Relaxed structures from a DFT study of Al on In's site at the P core of the 90° Shockley partial in InP (F-43m)

They can include metastable forms and reference structures, such as a clean host or a free molecule. Learned potentials proposed many of the starting structures, and made any amorphous part.

The defect in the dipole's cell (AlIn287P288), relaxed in r2SCAN:
576
Lattice="20.4103 -20.5032 0.021 22.9027 20.5032 -0.0398 0 0 16.707" pbc="T T T"
P 11.427 -10.664 0.022
P 21.136 -7.419 0.002
P 28.3 -7.266 0.001
In 8.952 -6.363 0.016
In 23.519 -6.44 0
In 30.7 -6.433 0.023
P 23.683 -3.871 -0.005
P 30.78 -3.866 0.009
P 37.692 -3.931 -0.001
P 8.851 -3.809 0.014
In 3.963 -2.975 0.006
In 18.934 -2.997 -0.003
P 19.368 -0.463 -0.009
In 1.106 0.429 0.002
In 8.183 0.408 0.034
P 36.888 2.949 -0.007
P 22.074 2.985 -0.011
In 17.378 3.895 -0.006
In 24.489 3.864 -0.013
P 17.442 6.44 0.004
P 24.601 6.419 -0.006
P 31.887 6.363 0.039
In 19.832 7.279 -0.005
In 27.021 7.268 0
In 34.311 7.256 -0.007
P 12.643 9.789 -0.014
P 19.841 9.831 0.003
P 27.056 9.829 -0.006
In 15.038 10.622 0.032
In 22.237 10.693 -0.01
In 29.476 10.688 0.008
P 29.441 13.25 -0.015
P 22.183 13.251 -0.015
In 17.39 14.023 -0.004
In 24.587 14.106 -0.021
In 19.637 17.494 -0.032
P 3.53 -0.437 0.065
In 31.868 3.783 0.113
P 15.004 13.172 0.088
In 14.545 0.592 0.195
In 33.183 -3.088 0.288
P 33.932 -0.615 0.901
In 12.055 0.595 1.462
P 36.005 -0.626 1.74
P 12.754 -3.717 1.928
P 22.211 -10.632 1.965
In 12.675 -6.294 2.029
P 30.052 -0.498 2.006
In 25.389 0.442 1.989
In 40.846 0.452 2.038
P 11.424 3.039 2.012
In 6.753 3.898 2.03
In 13.786 3.94 2.046
In 9.062 7.28 2.028
In 23.224 17.513 2.049
P 22.838 20.059 2.046
P 17.624 -17.502 2.089
In 20.035 -16.643 2.093
P 19.912 -14.09 2.092
P 27.079 -14.058 2.066
In 15.04 -13.258 2.095
In 22.304 -13.201 2.068
P 15.07 -10.68 2.082
P 29.441 -10.68 2.077
In 31.853 -9.902 2.088
In 10.222 -9.759 2.115
In 17.507 -9.822 2.072
In 24.642 -9.822 2.065
P 31.842 -7.363 2.093
P 17.52 -7.258 2.096
P 24.715 -7.268 2.086
P 10.233 -7.173 2.102
In 19.958 -6.446 2.07
In 27.114 -6.424 2.083
P 20.108 -3.879 2.084
P 27.224 -3.866 2.076
P 5.221 -3.813 2.106
In 36.513 -3.141 2.101
In 22.524 -2.979 2.076
In 29.62 -3.04 2.093
In 7.645 -2.911 2.141
In 15.281 -2.928 2.058
P 15.907 -0.442 2.116
P 22.95 -0.437 2.055
In 4.78 0.436 2.131
In 18.282 0.418 2.106
P 4.387 2.983 2.07
P 18.509 2.976 2.082
P 25.711 2.99 2.061
In 35.549 3.727 2.079
In 20.9 3.85 2.082
In 28.164 3.826 2.072
P 35.516 6.324 2.067
P 21.006 6.408 2.085
P 28.246 6.393 2.081
P 13.839 6.474 2.081
In 30.68 7.243 2.132
In 16.245 7.259 2.093
In 23.406 7.279 2.084
P 16.243 9.805 2.116
P 23.438 9.839 2.082
P 30.712 9.824 2.096
In 18.634 10.659 2.093
In 25.848 10.699 2.082
P 18.584 13.212 2.094
P 25.812 13.261 2.072
In 20.97 14.085 2.076
In 28.229 14.13 2.077
P 20.836 16.642 2.057
In 34.223 -6.542 2.222
P 33.037 2.887 2.25
P 7.234 -0.373 2.252
P 34.165 -4.002 2.409
In 32.354 0.418 2.651
P 12.319 -0.417 3.854
In 28.831 0.43 4.038
In 37.083 0.428 3.991
In 21.091 -9.832 4.136
P 13.865 -7.182 4.149
In 11.646 -2.882 4.088
P 26.448 -0.439 4.13
P 39.562 -0.437 4.055
In 1.133 0.438 4.15
P 14.922 2.972 4.12
P 36.849 2.971 4.149
P 7.872 3.108 4.141
In 39.288 3.841 4.13
In 10.264 3.939 4.11
P 10.253 6.482 4.119
P 24.436 16.65 4.142
In 19.636 17.526 4.133
P 21.225 -17.514 4.18
In 23.62 -16.64 4.175
P 16.276 -14.103 4.179
P 23.49 -14.081 4.16
In 18.697 -13.246 4.179
In 25.892 -13.246 4.168
P 11.436 -10.675 4.19
P 18.679 -10.688 4.175
P 25.823 -10.694 4.155
In 28.227 -9.873 4.16
In 13.855 -9.765 4.162
P 21.142 -7.275 4.173
P 28.243 -7.331 4.173
In 30.656 -6.596 4.186
In 16.316 -6.367 4.181
In 23.544 -6.403 4.172
In 9.032 -6.233 4.194
P 30.639 -4.071 4.165
P 37.702 -3.905 4.203
P 16.436 -3.805 4.187
P 23.687 -3.848 4.167
P 9.066 -3.627 4.199
In 3.938 -2.987 4.184
In 18.908 -2.986 4.167
In 26.091 -2.986 4.162
P 19.369 -0.451 4.229
P 3.535 -0.444 4.174
In 14.716 0.399 4.194
In 21.795 0.429 4.173
P 29.359 2.95 4.183
P 22.09 2.982 4.163
In 17.312 3.825 4.162
In 24.506 3.855 4.153
P 17.408 6.385 4.18
P 24.618 6.419 4.164
P 31.884 6.355 4.242
In 19.803 7.246 4.173
In 34.316 7.242 4.162
In 12.651 7.286 4.169
In 27.037 7.283 4.166
P 12.636 9.826 4.175
P 19.827 9.803 4.177
P 27.083 9.852 4.165
In 15.046 10.61 4.212
In 22.222 10.676 4.171
In 29.506 10.736 4.175
P 22.174 13.234 4.164
P 29.51 13.317 4.159
In 17.392 14.041 4.188
In 24.576 14.094 4.158
In 31.853 3.776 4.332
P 15.024 13.15 4.264
In 8.357 0.589 4.381
In 32.925 -3.127 4.488
P 32.254 -0.636 5.127
In 10.843 0.589 5.651
P 30.175 -0.631 5.949
P 36.121 -0.503 6.136
In 40.817 0.433 6.146
P 22.267 -10.687 6.247
In 29.583 -3.126 6.239
In 25.361 0.461 6.246
P 11.428 3.039 6.175
In 20.891 3.835 6.248
In 13.82 3.855 6.223
In 28.131 3.858 6.244
P 13.832 6.412 6.239
In 9.058 7.278 6.218
P 25.803 13.244 6.244
In 20.97 14.093 6.248
In 28.218 14.108 6.241
P 20.832 16.653 6.225
In 23.22 17.524 6.227
P 22.847 20.075 6.192
P 17.598 -17.517 6.261
In 20.016 -16.66 6.266
P 19.9 -14.103 6.27
P 27.072 -14.06 6.27
In 15.073 -13.221 6.268
In 22.307 -13.245 6.264
P 15.057 -10.655 6.255
P 29.432 -10.678 6.254
In 31.84 -9.881 6.286
In 10.227 -9.763 6.278
In 17.484 -9.814 6.262
In 24.667 -9.83 6.255
P 17.532 -7.256 6.256
P 24.705 -7.276 6.263
P 31.839 -7.339 6.299
P 10.235 -7.177 6.278
In 27.106 -6.45 6.265
In 19.956 -6.409 6.26
In 12.675 -6.299 6.262
P 20.109 -3.854 6.254
P 27.19 -3.896 6.262
P 5.201 -3.842 6.263
P 12.745 -3.715 6.269
In 36.504 -3.051 6.276
In 22.53 -2.978 6.258
In 7.612 -2.916 6.264
In 15.252 -2.914 6.299
P 6.987 -0.428 6.314
P 22.957 -0.44 6.262
In 4.619 0.435 6.294
In 18.127 0.42 6.303
P 4.372 2.996 6.251
P 18.488 2.967 6.253
P 25.693 3.005 6.253
In 35.638 3.846 6.279
In 6.75 3.892 6.255
P 21.002 6.397 6.258
P 28.236 6.418 6.262
P 35.558 6.406 6.254
In 16.228 7.239 6.271
In 23.404 7.266 6.251
In 30.668 7.27 6.306
P 16.237 9.79 6.298
P 23.435 9.826 6.256
P 30.709 9.843 6.269
In 18.631 10.644 6.266
In 25.847 10.684 6.253
P 18.591 13.197 6.266
In 34.232 -6.534 6.367
P 15.663 -0.378 6.415
P 33.219 2.941 6.432
P 34.188 -3.989 6.485
In 33.843 0.465 6.823
P 10.571 -0.434 8.028
In 29.13 0.437 8.192
In 37.358 0.404 8.169
In 25.888 -13.199 8.346
P 25.861 -10.65 8.349
In 28.267 -9.821 8.346
P 13.897 -7.229 8.328
P 16.487 -3.844 8.345
P 23.696 -3.838 8.349
In 26.102 -2.959 8.343
In 11.272 -2.902 8.26
P 19.368 -0.458 8.345
P 39.743 -0.455 8.279
P 26.645 -0.431 8.26
In 21.77 0.439 8.329
P 36.876 2.936 8.346
P 7.926 2.987 8.322
P 22.075 2.988 8.343
P 29.393 2.978 8.311
P 15.002 3.103 8.334
In 10.288 3.895 8.274
In 17.38 3.89 8.348
In 24.49 3.866 8.34
In 39.29 3.853 8.324
P 10.246 6.444 8.301
P 24.602 6.421 8.347
In 12.649 7.247 8.325
In 19.833 7.278 8.349
In 34.309 7.255 8.347
P 12.635 9.79 8.339
P 27.059 9.829 8.348
In 22.237 10.692 8.344
P 22.183 13.251 8.338
P 29.443 13.25 8.339
In 17.388 14.022 8.349
In 24.588 14.107 8.332
P 24.454 16.664 8.314
In 19.636 17.492 8.322
P 21.214 -17.519 8.356
In 23.61 -16.651 8.361
P 16.278 -14.091 8.361
P 23.502 -14.091 8.356
In 18.699 -13.238 8.36
P 11.421 -10.665 8.376
P 18.676 -10.677 8.358
In 13.848 -9.798 8.352
In 21.091 -9.825 8.356
P 21.139 -7.265 8.356
P 28.299 -7.266 8.354
In 8.954 -6.363 8.369
In 16.337 -6.396 8.35
In 23.546 -6.399 8.353
In 30.699 -6.433 8.376
P 30.78 -3.866 8.363
P 37.69 -3.932 8.352
P 8.852 -3.808 8.368
In 3.964 -2.972 8.359
In 18.932 -2.991 8.35
P 3.531 -0.433 8.418
In 1.105 0.43 8.355
In 8.181 0.41 8.387
P 17.443 6.436 8.357
P 31.885 6.363 8.393
In 27.023 7.269 8.353
P 19.841 9.83 8.357
In 15.033 10.621 8.385
In 29.479 10.688 8.361
P 15.002 13.171 8.441
In 14.547 0.59 8.548
In 31.868 3.784 8.467
In 33.183 -3.089 8.641
P 33.931 -0.617 9.255
In 12.055 0.596 9.814
P 36.004 -0.63 10.096
P 12.756 -3.718 10.282
In 25.39 0.446 10.344
P 17.621 -17.506 10.442
In 20.032 -16.646 10.447
P 19.91 -14.093 10.445
P 27.072 -14.055 10.422
In 22.315 -13.235 10.448
P 15.041 -10.686 10.448
P 29.431 -10.678 10.437
In 31.845 -9.903 10.444
In 17.468 -9.824 10.45
In 24.676 -9.822 10.445
P 31.84 -7.363 10.447
P 24.719 -7.266 10.439
In 19.946 -6.41 10.447
In 27.118 -6.422 10.438
In 12.677 -6.296 10.384
P 27.227 -3.863 10.429
In 22.524 -2.969 10.433
In 29.622 -3.039 10.448
In 15.284 -2.929 10.413
P 30.052 -0.498 10.36
P 22.95 -0.429 10.412
In 40.845 0.449 10.392
P 4.382 2.99 10.429
P 11.423 3.039 10.363
P 18.51 2.973 10.438
P 25.711 2.994 10.416
In 35.544 3.723 10.433
In 20.901 3.849 10.437
In 28.165 3.827 10.426
In 6.749 3.901 10.385
In 13.786 3.94 10.398
P 35.509 6.32 10.422
P 21.007 6.407 10.439
P 28.247 6.395 10.436
P 13.838 6.474 10.433
In 9.057 7.282 10.383
In 16.245 7.257 10.445
In 23.406 7.279 10.438
P 23.439 9.839 10.435
In 18.633 10.658 10.446
In 25.849 10.7 10.435
P 18.583 13.212 10.447
P 25.812 13.261 10.425
In 20.969 14.085 10.429
In 28.229 14.131 10.43
P 20.836 16.642 10.411
In 23.223 17.513 10.402
P 22.839 20.059 10.4
In 15.031 -13.264 10.451
P 22.275 -10.679 10.461
In 10.225 -9.759 10.473
P 17.519 -7.258 10.453
P 10.235 -7.173 10.456
P 5.221 -3.812 10.459
P 20.102 -3.85 10.451
In 36.512 -3.144 10.456
In 7.645 -2.91 10.493
P 15.908 -0.443 10.471
In 4.778 0.441 10.486
In 18.284 0.413 10.465
In 30.681 7.244 10.486
P 16.242 9.804 10.467
P 30.714 9.825 10.451
In 34.221 -6.544 10.576
P 7.232 -0.371 10.605
P 33.034 2.885 10.605
P 34.164 -4.004 10.763
In 32.353 0.417 11.005
P 12.319 -0.417 12.206
In 37.083 0.428 12.345
In 11.645 -2.882 12.44
P 39.562 -0.436 12.41
In 28.832 0.43 12.392
P 21.225 -17.514 12.534
In 23.62 -16.64 12.545
P 16.276 -14.103 12.533
In 18.697 -13.246 12.532
In 25.892 -13.246 12.529
P 18.679 -10.688 12.533
P 25.823 -10.694 12.546
In 28.227 -9.873 12.532
In 13.854 -9.765 12.535
P 21.142 -7.275 12.53
P 28.243 -7.331 12.529
P 13.865 -7.182 12.507
In 30.656 -6.596 12.541
In 16.316 -6.366 12.538
In 23.544 -6.403 12.524
In 9.032 -6.233 12.547
P 30.639 -4.071 12.521
P 16.436 -3.804 12.545
P 23.687 -3.848 12.52
In 3.937 -2.987 12.537
In 18.908 -2.986 12.542
In 26.091 -2.986 12.515
P 3.535 -0.444 12.528
P 26.448 -0.439 12.483
In 1.133 0.438 12.504
In 14.716 0.399 12.546
In 21.795 0.43 12.533
P 29.36 2.95 12.537
P 14.923 2.972 12.472
P 22.09 2.982 12.52
P 36.849 2.972 12.502
P 7.872 3.108 12.493
In 17.313 3.825 12.516
In 39.288 3.841 12.483
In 10.264 3.939 12.463
In 24.506 3.855 12.509
P 17.408 6.385 12.533
P 24.619 6.419 12.518
P 10.253 6.481 12.471
In 19.803 7.246 12.526
In 34.316 7.242 12.519
In 12.651 7.286 12.521
In 27.037 7.283 12.52
P 12.636 9.826 12.527
P 19.827 9.803 12.53
P 27.083 9.852 12.518
In 22.222 10.676 12.524
In 29.506 10.736 12.529
P 22.174 13.234 12.517
P 29.51 13.317 12.512
In 17.392 14.042 12.542
In 24.576 14.094 12.511
P 24.436 16.65 12.495
In 19.636 17.526 12.487
P 23.49 -14.081 12.551
P 11.436 -10.675 12.553
In 21.091 -9.832 12.569
P 37.702 -3.905 12.558
P 9.066 -3.627 12.552
P 19.369 -0.451 12.593
P 31.884 6.356 12.598
In 15.046 10.61 12.564
P 15.024 13.15 12.618
In 8.357 0.589 12.733
In 31.853 3.776 12.687
In 32.925 -3.127 12.843
P 32.253 -0.636 13.482
In 10.843 0.589 14.003
P 30.174 -0.632 14.303
P 36.123 -0.499 14.492
In 40.818 0.436 14.501
P 11.429 3.038 14.527
P 22.847 20.075 14.546
P 17.6 -17.513 14.615
In 20.019 -16.656 14.621
P 19.901 -14.099 14.623
P 27.078 -14.064 14.627
In 15.081 -13.215 14.625
In 22.296 -13.213 14.644
P 29.443 -10.681 14.614
P 15.086 -10.65 14.621
In 31.848 -9.88 14.641
In 10.224 -9.763 14.636
In 17.523 -9.813 14.64
In 24.635 -9.83 14.635
P 17.533 -7.256 14.613
P 24.702 -7.278 14.616
P 10.233 -7.176 14.632
In 27.104 -6.453 14.62
In 19.968 -6.444 14.637
In 12.674 -6.297 14.617
P 20.114 -3.882 14.621
P 27.188 -3.899 14.614
P 5.2 -3.842 14.616
P 12.742 -3.714 14.622
In 29.581 -3.127 14.594
In 22.529 -2.987 14.615
In 36.505 -3.048 14.63
In 7.612 -2.918 14.617
P 22.957 -0.447 14.618
In 4.62 0.429 14.65
In 25.361 0.457 14.602
P 4.378 2.988 14.611
P 18.486 2.97 14.609
P 25.692 3.002 14.608
In 20.891 3.836 14.603
In 6.754 3.889 14.61
In 13.82 3.855 14.575
In 28.131 3.857 14.599
In 35.642 3.85 14.633
P 13.833 6.413 14.591
P 21.001 6.398 14.612
P 28.236 6.416 14.616
P 35.565 6.41 14.609
In 16.229 7.241 14.623
In 9.063 7.275 14.573
In 23.404 7.266 14.605
P 23.435 9.826 14.609
P 30.707 9.843 14.624
In 18.632 10.645 14.619
In 25.846 10.683 14.606
P 18.592 13.197 14.619
P 25.803 13.243 14.597
In 20.971 14.093 14.602
In 28.217 14.108 14.594
P 20.832 16.653 14.579
In 23.221 17.525 14.58
P 22.204 -10.64 14.743
P 31.842 -7.339 14.653
In 34.234 -6.532 14.721
In 15.25 -2.913 14.654
P 6.989 -0.43 14.668
In 18.123 0.423 14.662
In 30.667 7.27 14.661
P 16.239 9.791 14.65
P 34.19 -3.987 14.839
P 15.661 -0.377 14.77
P 33.222 2.943 14.786
In 33.844 0.466 15.175
P 10.572 -0.434 16.381
In 29.125 0.433 16.546
In 37.362 0.413 16.523
In 11.27 -2.901 16.613
P 39.745 -0.452 16.633
P 26.64 -0.444 16.614
In 10.291 3.893 16.628
P 21.216 -17.519 16.71
In 23.612 -16.652 16.715
P 16.306 -14.066 16.715
P 23.507 -14.093 16.71
In 18.73 -13.198 16.714
In 25.892 -13.201 16.7
P 25.867 -10.653 16.703
P 18.822 -10.624 16.712
In 13.855 -9.797 16.705
Al 21.094 -9.825 16.708
In 28.27 -9.821 16.699
P 13.896 -7.228 16.681
In 16.336 -6.395 16.703
P 16.486 -3.842 16.699
In 26.09 -2.976 16.696
In 21.769 0.436 16.683
P 7.93 2.983 16.676
P 29.393 2.975 16.665
P 15.001 3.105 16.688
In 39.304 3.873 16.678
P 10.252 6.441 16.654
In 12.654 7.246 16.679
P 24.454 16.663 16.668
